Q: What does hybrid DFT (HSE06) give for a zirconium dopant on an aluminum site (ZrAl) in AlN (aluminum nitride) (charge -1, spin 1, about C3v symmetry, nucleus: Al with 4 N at 1.85 to 1.92 Å, 3.35 Å from the atom with the most spin, mean of 3 alike)?
A: The quadrupole coupling eQVzz/h of ²⁷Al is -4.81 MHz, the field-gradient asymmetry η is 0.61, the net spin on the atom (in its Voronoi cell) is 0.013 electrons, the net s spin on the atom (in its PAW sphere) is 0.001 electrons, the net p spin on the atom (in its PAW sphere) is 0.003 electrons and the net d spin on the atom (in its PAW sphere) is 0.002 electrons.